Task: estimate the DD-PBE0 on HSE06 geometries result for substitutional Y on the Hf site complexed with substitutional Al on the Hf site in ordered Hf0.5Zr0.5O2 (space group Pc) (polar orthorhombic phase, Hf and Zr in alternate (001) planes, charge -1, spin 1/2, about C1 symmetry, nucleus: Hf with 7 O at 2.06 to 2.22 Å, 3.63 Å from the atom with the most spin) (remark: this charge is never the stable one).
Answer: Voronoi atomic spin population ρ -0.001 electrons

Q: What does r2SCAN on HSE06 geometries give for F on O's site next to F on O's site in rutile TiO2 (space group P42/mnm) (charge 0, spin 1, about C2 symmetry, nucleus: O with 3 Ti at 1.86 to 2.03 Å, 2.03 Å from the atom with the most spin, mean of 2 alike)?
A: The Voronoi atomic spin population ρ is 0.010 electrons.

Task: estimate the r2SCAN on HSE06 geometries result for substitutional Zn on the Si site in 3C-SiC (3C polytype, charge 0, spin 1, about C3v symmetry, nucleus: C with 4 Si at 1.88 to 1.89 Å, 2.95 Å from the atom with the most spin, mean of 3 alike).
Answer: Voronoi atomic spin population ρ 0.032 electrons

Task: estimate the r2SCAN on HSE06 geometries result for substitutional Sc on the Zr site complexed with substitutional F on the O site in m-ZrO2 (charge +1, spin 1/2, on the O site with 3 Zr at a mean 2.09 Å, about C1 symmetry, nucleus: F with 2 Zr at 2.18 to 2.29 Å and 1 Sc at 2.19 Å, part of the defect, 2.79 Å from the atom with the most spin).
Answer: Voronoi atomic spin population ρ 0.007 electrons

Q: What does HSE06 give for S on Si's site next to Sn on Si's site in diamond cubic Si (space group Fd-3m) (charge +1, spin 1/2, about C3v symmetry, nucleus: Si with 4 Si at 2.35 to 2.36 Å, 8.12 Å from the atom with the most spin, mean of 3 alike) (remark: probably depends on the cell's size)?
A: The Voronoi atomic spin population ρ is 0.004 electrons, the site-projected net spin of s character (PAW sphere) is 0.001 electrons and the local p-channel spin population (PAW-sphere projection) is 0.001 electrons.

Task: estimate the PBEsol on HSE06 geometries result for substitutional Ti on the Hf site complexed with substitutional Mg on the Hf site in HfO2 (hafnium oxide) (space group Pca2_1) (charge -1, spin 1/2, about C1 symmetry, nucleus: Ti with 7 O at 1.78 to 2.52 Å, part of the defect, 3.53 Å from the atom with the most spin) (remark: this charge is never the stable one; the electron may be partly the host's own).
Answer: Voronoi atomic spin population ρ -0.001 electrons

Task: estimate the HSE06 result for Hg on Si's site in beta-Si3N4 (space group P63/m) (charge 0, spin 1, about Cs symmetry, nucleus: Si with 4 N at 1.71 to 1.74 Å, 4.19 Å from the atom with the most spin, mean of 2 alike).
Answer: Voronoi atomic spin population ρ -0.001 electrons, site-projected net spin of s character (PAW sphere) -0.003 electrons, local p-channel spin population (PAW-sphere projection) -0.006 electrons and d contribution to the site's PAW-sphere spin magnetisation 0.005 electrons

Q: What does HSE06 give for La on Al's site next to a vacancy of O in α-Al2O3 (space group R-3c) (charge +1, spin 1/2, about C1 symmetry, nucleus: La with 10 O at 2.15 to 3.00 Å, part of the defect, 2.99 Å from the atom with the most spin)?
A: The Voronoi atomic spin population ρ is 0.221 electrons, the site-projected net spin of s character (PAW sphere) is 0.011 electrons, the local p-channel spin population (PAW-sphere projection) is 0.031 electrons, the d contribution to the site's PAW-sphere spin magnetisation is 0.083 electrons and the f-orbital spin population in the atom's PAW sphere is 0.013 electrons.

Q: What does HSE06 give for substitutional Ti on the Al site complexed with substitutional Si on the Al site in AlN (aluminum nitride) (charge -1, spin 3/2, about C1 symmetry, nucleus: Si with 4 N at 1.68 to 1.79 Å, part of the defect, 3.21 Å from the atom with the most spin)?
A: The Voronoi atomic spin population ρ is 0.032 electrons, the site-projected net spin of s character (PAW sphere) is 0.010 electrons, the local p-channel spin population (PAW-sphere projection) is 0.011 electrons and the d contribution to the site's PAW-sphere spin magnetisation is 0.004 electrons.

Task: estimate the r2SCAN on HSE06 geometries result for substitutional C on the N site complexed with substitutional C on the N site in Si2N2O (space group Cmc2_1) (charge -1, spin 1/2, about C1 symmetry, nucleus: Si with 1 O at 1.63 Å, 2 N at 1.73 to 1.74 Å and 1 C at 1.78 Å, 1.78 Å from the atom with the most spin).
Answer: Voronoi atomic spin population ρ 0.016 electrons

Task: estimate the DD-PBE0 on HSE06 geometries result for substitutional Mg on the Si site complexed with substitutional Hf on the Si site in α-quartz SiO2 (space group P3_221) (charge -1, spin 1/2, about C1 symmetry, nucleus: Si with 4 O at 1.58 to 1.62 Å, 4.99 Å from the atom with the most spin) (remark: HSE06, which gave the structure, may spread the hole too far).
Answer: Voronoi atomic spin population ρ 0.000 electrons

Q: What does HSE06 give for substitutional Zr on the Ga site complexed with substitutional Fe on the Ga site in β-Ga2O3 (charge +1, spin 5/2, on the Ga site with 6 O at a mean 2.00 Å and the Ga site with 6 O at a mean 2.00 Å, about C1 symmetry, nucleus: Zr with 6 O at 2.01 to 2.17 Å, part of the defect, 3.13 Å from the atom with the most spin)?
A: The Voronoi atomic spin population ρ is 0.001 electrons and the site-projected net spin of s character (PAW sphere) is 0.001 electrons.

Task: estimate the PBEsol on HSE06 geometries result for Nb on C's site in C (space group Fd-3m) (charge 0, spin 1/2, about D2d symmetry, nucleus: Nb with 12 C at 1.89 to 2.59 Å, part of the defect and with the most spin).
Answer: Voronoi atomic spin population ρ 0.619 electrons

Q: What does HSE06 give for substitutional F on the O site complexed with substitutional Ca on the Y site in cubic Y2O3 (space group Ia-3) (charge -1, spin 1/2, on the Y site with 6 O at a mean 2.28 Å, about C1 symmetry, nucleus: Y with 6 O at 2.24 to 2.38 Å, 3.82 Å from the atom with the most spin)?
A: The Voronoi atomic spin population ρ is 0.137 electrons, the site-projected net spin of s character (PAW sphere) is 0.006 electrons, the local p-channel spin population (PAW-sphere projection) is 0.020 electrons, the d contribution to the site's PAW-sphere spin magnetisation is 0.061 electrons and the f-orbital spin population in the atom's PAW sphere is 0.004 electrons.

Task: estimate the DD-PBE0 on HSE06 geometries result for vanadium in an interstitial position in zinc-blende Si0.5Ge0.5 (an ordered alloy, charge +1, spin 2, about Td symmetry, nucleus: V with 4 Si at 2.51 Å and 6 Ge at 2.80 to 2.82 Å, part of the defect and with the most spin) (remark: the ground state is unsure; a mean over unlike nuclei or directions).
Answer: Voronoi atomic spin population ρ 2.624 electrons

Task: estimate the r2SCAN on HSE06 geometries result for Be on B's site next to C on N's site in h-BN (space group P63/mmc) (at the measured lattice, charge +1, spin 1/2, about Cs symmetry, nucleus: C with 2 B at 1.53 Å and 1 Be at 1.75 Å, part of the defect, 2.59 Å from the atom with the most spin).
Answer: Voronoi atomic spin population ρ -0.110 electrons

Q: What does HSE06 give for substitutional Y on the Hf site complexed with substitutional P on the Si site in zircon-type HfSiO4 (charge -1, spin 1/2, about C1 symmetry, nucleus: Y with 8 O at 2.22 to 2.41 Å, part of the defect, 3.79 Å from the atom with the most spin) (remark: this charge is never the stable one)?
A: The Voronoi atomic spin population ρ is 0.001 electrons, the local p-channel spin population (PAW-sphere projection) is 0.001 electrons and the d contribution to the site's PAW-sphere spin magnetisation is 0.001 electrons.

Q: What does DD-PBE0 on HSE06 geometries give for substitutional Si on the In site complexed with a P antisite on the In site in InP (indium phosphide) (charge +2, spin 1/2, about Cs symmetry, nucleus: P with 3 P at 2.24 to 2.25 Å, part of the defect, 2.8 Å from the atom with the most spin)?
A: The Voronoi atomic spin population ρ is 0.205 electrons.

Q: What does r2SCAN on HSE06 geometries give for an O self-interstitial complexed with substitutional Zr on the La site in hexagonal La2O3 (space group P-3m1) (charge +2, spin 1/2, about C1 symmetry, nucleus: O with 1 O at 1.33 Å, 1 Zr at 2.33 Å and 3 La at 2.57 to 2.97 Å, part of the defect and with the most spin)?
A: The Voronoi atomic spin population ρ is 0.421 electrons.

Task: estimate the PBEsol on HSE06 geometries result for F on N's site next to F on N's site in wurtzite GaN (space group P63mc) (charge +1, spin 1/2, about C1 symmetry, nucleus: F with 2 Ga at 1.88 to 2.11 Å, part of the defect, 2.91 Å from the atom with the most spin) (remark: this charge is never the stable one).
Answer: Voronoi atomic spin population ρ 0.029 electrons

Task: estimate the HSE06 result for substitutional S complexed with substitutional B in Ge (at the measured lattice, charge 0, spin 1/2, about Cs symmetry, nucleus: Ge with 4 Ge at 2.44 to 2.45 Å, 3.94 Å from the atom with the most spin, mean of 2 alike).
Answer: Voronoi atomic spin population ρ 0.028 electrons, site-projected net spin of s character (PAW sphere) 0.004 electrons, local p-channel spin population (PAW-sphere projection) 0.009 electrons and d contribution to the site's PAW-sphere spin magnetisation 0.002 electrons

Q: What does r2SCAN on HSE06 geometries give for H in an interstitial position complexed with a P vacancy defect in GaP (gallium phosphide) (charge -1, spin 1/2, about Cs symmetry, nucleus: P with 4 Ga at 2.35 to 2.39 Å, 2.39 Å from the atom with the most spin, mean of 2 alike)?
A: The Voronoi atomic spin population ρ is 0.053 electrons.

Q: What does r2SCAN on HSE06 geometries give for substitutional O on the As site complexed with a Ga antisite on the As site in GaAs (gallium arsenide) (charge 0, spin 1/2, about C1 symmetry, nucleus: Ga with 4 Ga at 2.37 to 2.50 Å, part of the defect and with the most spin)?
A: The Voronoi atomic spin population ρ is 0.231 electrons.